Computed values

formula	space group	functional	remark	energy of mixing ΔE_mix (reference states: TiNbN2 and TiNbC2, both in space group P4/mmm) [meV/atom]
Ti2Nb2CN3	I4/mmm	DFT-PBEsol	doubtful: it includes the strain energy of another functional's geometry	-28.67
Ti2Nb2C3N	I4/mmm	MS2	doubtful: it includes the strain energy of another functional's geometry	-39.90
TiNbCN	I-4m2	LDA (VWN)	doubtful: it includes the strain energy of another functional's geometry	-28.55